DFT results

| crystal | system | theory | remark | result |
|---|---|---|---|---|
| 2L HfSe2 with antiparallel AbC-AcB stacking order | biaxially strained by +4%, stacking written from the bottom layer up, anion sites capitalized | optB86b-vdW | not checked against measurements; sensitive to the choice of valence shells | interlayer spacing between the facing atomic planes 3.122 Å |
| gas-phase electron-impact dissociative ionization FNO + e⁻ → O⁺ + NF + 2e⁻ | - | B2GP-PLYP-D3(BJ)//ωB97X-D3(BJ) | not checked against measurements | thermochemical threshold energy at 0 K 19.26 eV |
| Cu (111), bare | reaction RuO4 → RuO3* + O* at a full inhibitor layer of ethanol (bound by EtOH → C2H5O* + ½ H2; 4.7 per nm²), less one molecule per cell,, A = 1.48 nm² per cell | optB88-vdW//r2SCAN+rVV10 | not checked against measurements; an unconfirmed saddle; its electronic state is in doubt; the inhibitors move aside, over an unknown barrier | transition-state energy (relative to the separated reactants) -2.44 eV; activation barrier (from the adsorbed state) 0.54 eV; shift of the transition-state energy by the inhibitor (inhibited less uninhibited surface, each at its best site) -0.54 eV |
| wurtzite ZnO with Mg on 58.3% of the cation sites | stress-free, one quasi-random Mg28Zn20O48 cell, single domain | r2SCAN+rVV10 | not checked against measurements | piezoelectric constant e33 1.60 C/m²; piezoelectric constant e31 -0.67 C/m²; piezoelectric constant e15 -0.45 C/m²; piezoelectric constant e31,f of a clamped film -1.64 C/m² |
| beta-silicon nitride | C on the Si site, charge -1, spin 1/2, about C1 symmetry, nucleus: Si with 4 N at 1.72 to 1.75 Å, 2.72 Å from the atom with the most spin | PBEsol on HSE06 geometries | this charge is never the stable one; the isotropic part lacks core polarization | isotropic ²⁹Si hyperfine coupling a -46.3 MHz; axial ²⁹Si hyperfine coupling b (A∥ = a + 2b) -2.10 MHz |
| amorphous In-Ga-Zn-O (In:Ga:Zn = 4:1:1) | O atom (bonded to 4 In at 2.11 to 2.32 Å), melt-quench model no. 1, without defects | DFT (r2SCAN) | such values missed their lab check; a learned potential made the glass | quadrupole coupling C_Q of ¹⁷O 2.61 MHz; field-gradient asymmetry η 0.73 |
| the reaction BN* → B* + N* on Ru(10-15) | - | rev-vdW-DF2 | - | B-N distance in the transition state (breaking bond) 2.32 Å; magnitude of the transition state's imaginary frequency (rigid slab) 234 cm-1; net Bader charge on the adsorbate in the transition state -0.72 e; zero-point correction to the forward barrier -0.04 eV |
| the reaction SiH3CH2CHCH2* → SiH2CH2CHCH2* + H* on Si-terminated PtSi(011) (axes b < a < c) | - | r2SCAN+rVV10//rev-vdW-DF2 | not checked against measurements | reaction energy (each species adsorbed separately) -1.13 eV |